Within DD-PBE0 on HSE06 geometries, an iron interstitial defect (Fe$_{\mathrm{i}}$) in wurtzite gallium nitride (space group P6$_{3}$mc, no. 186) (charge +3, spin 5/2, about C3v symmetry, nucleus: Ga with 4 N at 1.93 to 2.05 Å, 3.99 Å from the atom with the most spin, mean of 3 alike) (remark: the isotropic part lacks core polarization) is found to have a ⁶⁹Ga isotropic hyperfine coupling of 10.4 MHz and an axial hyperfine coupling constant b of ⁶⁹Ga (with A∥ = a + 2b) of 2.00 MHz.
Within B2GP-PLYP-D3(BJ)//ωB97X-D3(BJ), the dipolar dissociation (DD) channel e⁻ + GaOCl → Cl⁻ + [GaO]⁺ + e⁻ (gas phase) (remark: not checked against measurements) is found to have a thermochemical threshold at 0 K of 10.22 eV.
the gas-phase dissociation BMe2(OAc)⁺ → BMe2⁺ + OAc was studied in ωB97M-V//ωB97X-D3(BJ) (remark: not checked against measurements), where its dissociation energy (T = 0 K) equals 2.26 eV.
The reaction O-H* + MoO2(acac)2 → O-MoO2(acac)* + Hacac (MoO2(acac)2 = bis(acetylacetonato)dioxomolybdenum) on amorphous MoO$_{3}$ with 4.1 OH/nm² (model of the native oxide on Mo) (1.46 nm² cell, gas at 10 Pa) was studied in transition-state theory on HSE06-D3(BJ)//r2SCAN+rVV10 (remark: r2SCAN+rVV10 missed its lab check on sticking probabilities; from a constrained structure, not a true saddle; one patch of a glass that a learned potential made; with estimated vibrations), where its k$_{B}$ T² d ln k/dT for the reaction from the adsorbed state at 250 °C equals 1.55 eV, its common logarithm of the forward reaction rate coefficient (per second, from the adsorbed state) at 250 °C equals -3.8, its log k$_{b}$ (base 10, backward reaction, s⁻¹) at 250 °C equals 1.6 and its log10 of the fraction of impinging molecules that react at 250 °C equals -7.6.
lanthanum-doped wurtzite AlN (33.3% of cation sites) ((0001) film at +2% biaxial strain, one quasi-random Al32La16N48 cell) was studied in r2SCAN+rVV10, where its mean Al charge state from Bader partitioning, positive for electron loss equals 2.47 e, its mean La charge state from Bader partitioning, positive for electron loss equals 1.80 e and its mean N charge state from Bader partitioning, positive for electron loss equals -2.25 e.
the gas-phase ion-pair formation e⁻ + EtCHO → CH2CHO⁻ + CH3⁺ + e⁻ (parent molecule: propanal) was studied in PBE0-D3(BJ)//ωB97X-D3(BJ) (remark: not checked against measurements), where its thermochemical threshold at 0 K equals 11.71 eV.
Within r²SCAN, the asymmetric 52.2° grain boundary (3 -4 0)/(2 -11 10) (Σ75) in fcc Cu (remark: not checked against measurements; may depend on the cell's size) is found to have a GBE of 0.93 J/m^2.
Within r2SCAN+rVV10, a gain peak (mostly the O-H stretch of OH bonded to two Al and Hf) in the infrared difference spectrum (after less before, reacting groups only, field normal to the surface, 20 cm-1 line width) of the step O-H* + Hf(OMe)4 → O-Hf(OMe)3* + MeOH on hydroxylated α-Al2O3(0001), with 15.3 bridging OH per nm² (1.4 nm² cell) (remark: such values missed their lab check in r2SCAN+rVV10; the product may have lower forms) is found to have a harmonic frequency ω of 3710 1/cm.
Within r2SCAN+rVV10//rev-vdW-DF2, I atom adsorbed on the Si-terminated Mo$_{3}$Si(110) surface (remark: the same calculation in rev-vdW-DF2 missed its lab check) is found to have a binding energy to the surface (negative if bound) of -2.55 eV and a formation energy with HI(g) and H$_{2}$(g) as reference states of -1.46 eV.
The reaction Si-H* + SiH3Cl → Si-SiH3* + HCl on H–Si(110) (every top-layer Si singly H-terminated) (1.25 nm² cell, gas at 10 Pa) was studied in transition-state theory on HSE06-D3(BJ)//r2SCAN+rVV10 (remark: r2SCAN+rVV10 missed its lab check on sticking probabilities; with estimated vibrations), where its common logarithm of the forward reaction rate coefficient (per second, from the adsorbed state) at 250 °C equals -9.4.
A Zn atom (bonded to 4 O; 3.28 Å from the defect) at interstitial H (charge +1; as a hydroxyl; nearest metals Ga at 2.5 Å, In at 2.6 Å, In at 2.7 Å, In at 2.9 Å and Ga at 2.9 Å) in a-InGaZnO$_{4}$ was studied in r²SCAN (remark: not checked against measurements; a learned potential made the glass; includes a lasting rearrangement of the glass; without the cell's charged background, about 0.2 eV higher per unit of positive charge; with the core hole its sign may differ), where its initial-state contribution to the Zn 1s binding energy shift from the average over Zn atoms in the defect-free film equals 0.49 eV and its Zn 1s binding energy shift without final-state effects, relative to the same atom in the absence of the defect equals 0.17 eV.
Within PBE0-D3(BJ)/SMD//B3LYP-D4, OH⁻-induced splitting of Si(OH)$_{3}$-OSi(OH)$_{3}$ (SiO$_{2}$ model cluster) at its Si–O bond under aqueous conditions (6 further explicit waters, etchant at 1 mol/L, an alternative to the lowest path found, associative path) (remark: this method missed its lab check) is found to have a Gibbs free energy of activation ΔG‡ at 25 °C for the greatest climb from the reactants or any previously reached minimum of 69.3 kJ mol⁻¹.
Within ωB97M-V//ωB97X-D3(BJ), the splitting of a free RuBr$_{2}$(CO) molecule into neutral RuBr(CO) and Br fragments (remark: not checked against measurements; a ground state's spin is unsure) is found to have a bond dissociation energy (BDE) at 0 K of 2.82 eV.
the MoSi$_{2}$(110) surface step CNH(a) → CN(a) + H(a) (tetragonal phase, Mo/Si-terminated) was studied in harmonic transition-state theory on RPBE//rev-vdW-DF2, where its 200 °C forward rate constant, log10(k/s⁻¹) equals 3.0, its 300 °C forward rate constant, log10(k/s⁻¹) equals 4.9, its 400 °C forward rate constant, log10(k/s⁻¹) equals 6.3 and its log10 of the site-normalized backward rate constant in s⁻¹ at unit coverages, 300 °C equals 6.5.
the initially bare rutile SnO$_{2}$(110) surface at HCl coverage of 4.7 nm⁻² (1.29 nm² cell) was studied in rev-vdW-DF2//r2SCAN+rVV10 (remark: sensitive to the slab's thickness), where its change in the vacuum level from the unmodified surface, with potentials aligned deep in the slab equals 0.00 eV.
Within r2SCAN+rVV10, Cu adatom on free-standing 1H-WS$_{2}$ monolayer with a W monovacancy (remark: this method missed its lab check) is found to have a binding strength at the deepest site, measured from the isolated atom (positive if bound) of 5.25 eV, an energy of the transition state for crossing the sheet, with the free atom as zero of -5.16 eV, an E$_{f}$ at the lowest-energy site (μ_Cu = bulk Cu) of -1.12 eV, a transition-state energy for passing through the sheet, relative to bulk Cu of -1.03 eV, an energy at the global minimum site vs. adatom on the pristine sheet of -3.80 eV and a transition-state energy of through-layer migration, adatom on the pristine layer as reference of -3.72 eV.
Within r2SCAN ΔSCF, a carbon–hydrogen defect pair (C$_{\mathrm{O}}$–H$_{\mathrm{i}}$) in baddeleyite-type hafnium oxide (charge +3, on the O site with 3 Hf at 2.04 to 2.14 Å, atom: Hf with 6 O at 2.04 to 2.17 Å and 1 C at 2.35 Å, 2.2 Å from the defect) (remark: such values missed their lab check, which had only other elements; the frozen core may make Hf's shifts 10 to 20% too large) is found to have a binding-energy shift of the Hf 4f photoemission peak from its position in the defect-free material of 0.69 eV, an initial-state Hf 4f binding-energy shift with respect to the pristine crystal of 0.80 eV and a screening contribution to the Hf 4f binding-energy shift with respect to the pristine crystal of -0.11 eV.
Within r2SCAN with HSE06 band edges + a hydrogenic model with r2SCAN's band mass, a hydrogen interstitial defect (H$_{\mathrm{i}}$) in wurtzite zinc oxide (remark: the host's gap may be too narrow) is found to have a (+/0) donor level above the valence band of 2.51 eV and a donor ionization energy (+/0) of 0.03 eV. Experimentally, ZnO (P63mc) has a defect level below the conduction band of 0.05 eV (for H, donor, interstitial) and a defect level below the conduction band of 30 meV (for H, donor, interstitial, EPR).
The reaction Si2H6(g) → Si2H5* + H* (dissociative adsorption) at the two atoms of one dimer (bare Ge and bare Ge) on Cl-terminated Ge(001)-(2×1) except at the reaction site (2.56 nm² cell) was studied in HSE06-D3(BJ)//r2SCAN+rVV10 with a ωB97M-V cluster correction (remark: not checked against measurements), where its adsorption energy before reaction (negative if bound) equals -1.03 eV and its energy of reaction, from isolated reactants to product equals -1.88 eV.
Within r2SCAN on r2SCAN+rVV10 geometries, a Br atom (bonded to Si; one of 3 alike) of intact adsorbed SiBr4 on pristine (010) facet of Pnma NiSi (smallest lattice constant b) (coverage 0.89 per nm²) (remark: the thin slab distorts; the surface is metastable, as it has a lower form; at best metastable, as a reacted form is lower; a charge-transfer final state, so the main line may lie higher) is found to have a Bader charge on core-ionised Br, counting the hole's positive charge of -0.06 e and a Bader electrons gained by the adsorbate upon core-hole creation (overestimates the charge transfer) of 0.84.
Within r2SCAN+rVV10, In-doped layered hexagonal GaN (4.17% of cation sites, layers held flat) (stress-free, one quasi-random Ga46In2N48 cell) (remark: not checked against measurements) is found to have an a-axis length of 3.317 Å and a cell parameter c of 4.725 Å.
Within rev-vdW-DF2, a bilayer of WSSe (S-W-Se from the bottom) on MoSSe (S-Mo-Se from the bottom) in AbA CaC stacking (sites lettered from the bottom, anions in capitals, strained to a common lattice) (remark: not checked against measurements) is found to have a calculated bandgap of 1.08 eV.
Within r2SCAN+rVV10, polar orthorhombic (Pca21) ZrO2 with Gd on 12.5% of the cation sites and Nb on 12.5% of the cation sites (stress-free, one quasi-random Zr24Gd4Nb4O64 cell) is found to have a volume per cation site of 34.43 Å^3 and an avg. polar displacement of anions vs. ideal fluorite lattice sites of 0.282 Å.
the gas-phase reaction Hf(NiPr2)(OMe)3 → Hf(NHiPr)(OMe)3 + propene was studied in CCSD(T)//PBE0-D3(BJ) (remark: not checked against measurements), where its enthalpy change of the reaction at 298 K equals 69.4 kJ mol⁻¹.